Computed values

[HSE06] Ba2Ge3Si in R32: computed band gap = 0.42 eV
[HSE06] CuAlI4 in I222: computed band gap = 4.12 eV